GGA-PBEsol gives HfZrSiGeO<sub>8</sub> in I-4m2 a mean clamped-ion dielectric constant of 4.233, a direction-averaged n(0) of 2.057 and a signed birefringence (n<sub>ε</sub> − n<sub>ω</sub>) of 0.084.